Calculated properties

formula & space group & method & atomic volume [Å³/atom] \\
\hline
In$_{3}$NaP$_{2}$Te$_{2}$ & P$\bar{4}$m2, #115 & r2SCAN & 31 \\
SrBa3S4 & P4/mmm & HSE06 & 32 \\
Ta$_{7}$Zr & P4/mmm, #123 & EAM (force field) & 19 \\
Ag10CoNi & I4/mmm & r2SCAN & 16 \\